DFT results

Task: estimate the HSE06 ΔSCF on r²SCAN+rVV10 geometries result for a surface O atom (bonded to H and In, and to Zn of the adsorbate; 0.8 Å above the adsorbate-free surface's top heavy atom) beside the adsorbed product of the step O-ZnEt* + H2O → O-Zn(OH)* + C2H6 (earlier: ZnEt2 binds at O-H and loses Et as C2H6) on hydroxylated bixbyite In2O3(111), with 3.4 bridging OH per nm² (coverage 0.56 per nm²) (remark: its lab check passed, but had no case like this; the product may have lower forms).
Answer: O 1s core ionization energy (relative to the vacuum level of the surface with no adsorbate, calibrated using one experimental peak) 536.19 eV and O 1s relative binding energy (substrate line set to zero) 2.37 eV

Task: estimate the PBEsol ΔSCF on r²SCAN+rVV10 geometries result for an O atom (in CHO2; bonded to C, and to La of the surface; accepting 3 H bonds from O) of reacted HCOOH (split into CHO2 (on La) and H (on O)) on hydroxylated hexagonal La2O3(0001), with 10.0 OH per nm² (coverage 0.83 per nm²) (remark: its lab check passed, but had no case like this; one of several forms of this termination; the surface is metastable, as it has a lower form; other products may be lower; a little less sure, as it converged slowly).
Answer: O 1s core ionization energy (relative to the vacuum level of the surface with no adsorbate, calibrated using one experimental peak) 535.29 eV

Task: estimate the PBEsol ΔSCF on r²SCAN+rVV10 geometries result for an O atom (bonded to N and Si of the surface) of adsorbed atomic O on β-Si3N4(0001) with 6.0 F and 6.0 NH per nm² (0.67 nm⁻² coverage) (remark: its lab check passed, but had no case like this; a bond of the surface opens).
Answer: O 1s core ionization energy (relative to the vacuum level of the surface with no adsorbate, calibrated using one experimental peak) 537.78 eV

Task: estimate the r²SCAN ΔSCF on r²SCAN+rVV10 geometries result for an O atom (in C4H10AlO; bonded to C and Al, and to Ga of the surface) of reacted AlMe2(OiPr) (split into C4H10AlO (on Ga and O) and CH3 (on Ga)) on bare β-Ga2O3 (010) surface (0.73 nm⁻² coverage) (remark: its lab check passed, but had no case like this; the surface is metastable, as it has a lower form; other products may be lower).
Answer: O 1s core ionization energy (relative to the vacuum level of the surface with no adsorbate, calibrated using one experimental peak) 537.35 eV, O 1s relative binding energy (substrate line set to zero) 1.01 eV, O 1s CLS in the initial-state approximation, relative to the substrate peak 0.49 eV and O 1s final-state shift vs. the substrate line 0.52 eV

Q: What does PBEsol ΔSCF on r²SCAN+rVV10 geometries give for an O atom (in C12H29O4Zr; bonded to H, C and Zr; donating an H bond to O) of reacted Zr(OiPr)4 (turned into C12H29O4Zr (with H from the slab, on O)) on hydroxylated α-cristobalite SiO2(101) (single silanols, 4.9 OH/nm²) (0.61 nm⁻² coverage) (remark: its lab check passed, but had no case like this; other products may be lower)?
A: The O 1s core ionization energy (relative to the vacuum level of the surface with no adsorbate, calibrated using one experimental peak) is 538.32 eV and the O 1s relative binding energy (substrate line set to zero) is 0.38 eV.

Q: What does PBEsol ΔSCF on r²SCAN+rVV10 geometries give for an O atom (in C5H13O2Si; bonded to C and Si, and to W of the surface; one of 2 alike) of reacted Si(nPr)(OMe)3 (split into C5H13O2Si (on W) and CH3O (on W)) on pristine tungsten (110) substrate (0.67 nm⁻² coverage) (remark: its lab check passed, but had no case like this; other products may be lower)?
A: The O 1s binding energy (referenced to the Fermi level, calibrated to one measured line) is 532.56 eV.

Q: What does r²SCAN ΔSCF on r²SCAN+rVV10 geometries give for a surface O atom (bonded to 3 Hf, and to Si of the adsorbate; 0.5 Å below the adsorbate-free surface's top heavy atom) beside intact adsorbed Si(OEt)4 on bare monoclinic HfO2(-111) (coverage 0.76 per nm²) (remark: its lab check passed, but had no case like this)?
A: The O 1s core ionization energy (relative to the vacuum level of the surface with no adsorbate, calibrated using one experimental peak) is 536.25 eV, the O 1s relative binding energy (substrate line set to zero) is 0.76 eV, the O 1s CLS in the initial-state approximation, relative to the substrate peak is 0.26 eV and the O 1s final-state shift vs. the substrate line is 0.50 eV.

Q: What does HSE06 ΔSCF on r²SCAN+rVV10 geometries give for a surface O atom (bonded to H and 2 Zr; donating an H bond to S; 0.1 Å above the adsorbate-free surface's top heavy atom) beside reacted BuSH (split into C4H9S (on Zr) and H (on O)) on clean monoclinic ZrO2(-111) surface (0.75 nm⁻² coverage) (remark: its lab check passed, but had no case like this; other products may be lower)?
A: The O 1s core ionization energy (relative to the vacuum level of the surface with no adsorbate, calibrated using one experimental peak) is 536.45 eV and the O 1s relative binding energy (substrate line set to zero) is 1.27 eV.

Q: What does HSE06 ΔSCF on r²SCAN+rVV10 geometries give for a surface O atom (bonded to H and Zn, and to Si of the adsorbate; donating an H bond to O; 0.6 Å above the adsorbate-free surface's top heavy atom) beside intact adsorbed SiH2I2 on hydroxylated wurtzite ZnO(0001), with 5.6 bridging OH per nm² (coverage 0.92 per nm²) (remark: its lab check passed, but had no case like this; the slab has an unscreened polarization field; the slab's own field lowers the top's lines by roughly 0.2 eV against the substrate's; at best metastable, as a reacted form is lower; a bond of the surface opens)?
A: The O 1s core ionization energy (relative to the vacuum level of the surface with no adsorbate, calibrated using one experimental peak) is 534.75 eV and the O 1s relative binding energy (substrate line set to zero) is 1.64 eV.

Q: What does r²SCAN ΔSCF on r²SCAN+rVV10 geometries give for an O atom (in C11H10Co2O5; bonded to C, and to Mo of the surface; one of 2 alike) of the adsorbed product of the step CCTBA → CO* + C11H10Co2O5* (CCTBA dissociates at its Co-C bond) on pristine molybdenum (110) substrate (0.89 nm⁻² coverage) (remark: its lab check passed, but had no case like this; the product may have lower forms)?
A: The O 1s binding energy (referenced to the Fermi level, calibrated to one measured line) is 530.89 eV.

Task: estimate the r²SCAN ΔSCF on r²SCAN+rVV10 geometries result for an O atom (in a molecule with no bond to the surface; bonded to C; one of 6 alike) of intact adsorbed W(CO)6 on amorphous Al2O3 with 7.2 OH per nm² (coverage 0.90 per nm²) (remark: its lab check passed, but had no case like this; one small patch, and a learned potential made the glass; the surface is metastable, as it has a lower form; a bond of the surface opens).
Answer: O 1s core ionization energy (relative to the vacuum level of the surface with no adsorbate, calibrated using one experimental peak) 538.91 eV, O 1s relative binding energy (substrate line set to zero) 2.88 eV, O 1s CLS in the initial-state approximation, relative to the substrate peak 3.05 eV and O 1s final-state shift vs. the substrate line -0.17 eV

Q: What does r²SCAN ΔSCF on r²SCAN+rVV10 geometries give for an O atom (in HI2OTi; bonded to H and Ti, and to Ti of the surface; donating an H bond to O) of the adsorbed product of the step O-TiI3* + H2O → O-TiI2(OH)* + HI (earlier: TiI4 binds at O-H and loses I as HI) on hydroxylated anatase TiO2(001), with 4.7 terminal OH per nm² (coverage 0.78 per nm²) (remark: its lab check passed, but had no case like this; the real surface's full reconstruction is left out; the product may have lower forms)?
A: The O 1s core ionization energy (relative to the vacuum level of the surface with no adsorbate, calibrated using one experimental peak) is 536.46 eV, the O 1s relative binding energy (substrate line set to zero) is 0.81 eV, the O 1s CLS in the initial-state approximation, relative to the substrate peak is 0.00 eV and the O 1s final-state shift vs. the substrate line is 0.81 eV.